Computed values

Within r2SCAN, La4Bi2O6(SO4)Se2 in P1 is found to have a formation energy of -2.51 eV per atom.